DFT results

According to RPBE//rev-vdW-DF2, the reaction Hf(CH3O)(MeCp)(CH3)* → Hf(MeCp)(CH3)* + CH3O* on Hf/N-terminated HfN(100) (remark: this method puts whole depositions too far uphill) has a reaction energy (each species adsorbed separately) of 0.13 eV.

According to HISS, a substitutional C impurity at the La site (C_{La}) in A-type La2O3 (total magnetic moment 2 μB for q = -3 and 1 μB for q = -4) (remark: the same atoms are lower as another defect; such barriers missed their lab check, and real ones can be far lower) has a classical capture barrier from the configuration-coordinate curves (electron capture at charge -3) of 0.01 eV and a Marcus capture barrier (electron capture at charge -3) of 0.01 eV.

At the HSE06 on r²SCAN geometries level, an O atom (bonded to 3 In and 1 Zn; 2.87 Å from the defect) at interstitial H (charge +1; as a hydroxyl; nearest metals In at 2.6 Å, Ga at 2.6 Å, In at 2.7 Å, In at 3.1 Å and In at 3.2 Å) in amorphous In-Ga-Zn-O (In:Ga:Zn = 2:1:3) (remark: such values missed their lab check; a learned potential made the glass; includes a lasting rearrangement of the glass) shows a quadrupole coupling C_Q of ¹⁷O of 2.43 MHz.

At the r²SCAN ΔSCF on HSE06 geometries level, a Ge atom (bonded to 1 H at 1.51 Å and 3 O at 1.73 to 1.77 Å; 3.7 Å into the amorphous GeO2 from the interface) in a stack of GeO2 layer on the (001) surface of germanium (remark: atoms' shifts narrowly missed their lab check; one small model of the interface; includes this model's interface dipole) shows a core-level Ge 2p binding-energy shift (relative to the mean line inside the Ge) of 1.93 eV.

According to r²SCAN+rVV10, the reaction O-H* + Cu(dmap)2 → O-Cu(dmap)* + Hdmap (first ligand exchange; dmap = 1-dimethylamino-2-propoxo) on hydroxylated (-111) surface of monoclinic HfO2, bearing 2.3 terminal and 2.3 bridging OH groups per square nanometre (A = 1.31 nm² per surface cell) has a length of the new Cu-O bond in the product of 1.76 Å.

According to r²SCAN on HSE06 geometries, a substitutional Ca impurity at the Ga site (Ca_{Ga}) in monoclinic Ga2O3 (charge +1, spin 1, on the Ga site with 6 O at a mean 2.00 Å, about C1 symmetry, nucleus: Ga with 4 O at 1.81 to 1.88 Å, 3.59 Å from the atom with the most spin) (remark: the sign means little, as η is near 1) has a quadrupole coupling eQVzz/h of ⁶⁹Ga of -30.2 MHz.

According to harmonic transition-state theory on rev-vdW-DF2, the reaction CoCp(CO)2* → Co(cyclo[CCHCHCHCH])(CO)2* + H* on Si-terminated CoSi2(111) precovered with 5.4 CH3 per nm² (in-plane cell area 1.49 nm²) (remark: this method missed its lab check on clean surfaces' barriers; the surface itself rearranges; may be too fast, as any rise to the separated fragments isn't counted) has a log10 of the forward rate constant in s⁻¹ (200 °C) of 6.4, a log10 of the forward rate constant in s⁻¹ (300 °C) of 7.9, a log10 of the forward rate constant in s⁻¹ (400 °C) of 9.0 and a log10 of the reaction probability per collision from the gas (300 °C, if the layer doesn't block it) of -1.5.

According to r²SCAN+rVV10//rev-vdW-DF2, the reaction Al(CH3)2(Cp)* → Al(CH3)2* + (Cp)* on Al/Cu-terminated θ-CuAl2(101) (remark: the same calculation in rev-vdW-DF2 missed its lab check) has an activation barrier from the adsorbed reactant of 0.34 eV and an energy of the transition state relative to the gas-phase reactant of -1.11 eV.